formula  symmetry  method  B0 [GPa]
ordered Sn1.5Ge0.5SiN4  Pm, No. 6  PET-MAD-S 1.6 (machine-learned potential)  110